We ran a mean-field microkinetic model on rev-vdW-DF2 (worse than guessing on published processes) on thermal ALD of PtSi on Si-terminated PtSi(011) (axes b < a < c) from Pt(MeCp)(CH3)3, then SiH4, then H2 (doses: 10 Pa for 2 s then 100 Pa for 10 s then 100 Pa for 10 s, with 5 s purges) (remark: this model missed its lab check; growth from the precursor alone may be false; the model has no sink for the precursor's carbon, so any that stays limits growth; saturation is unsure, as dense layers rebuild the surface; no growth of PtSi, with solid SiC favoured; that may be false, as this functional puts deposition too far uphill) and found that its net areal density of Pt atoms added per cycle at 300 °C is 0.00 atoms/nm² and its net areal density of Si atoms added per cycle at 300 °C is 0.00 atoms/nm².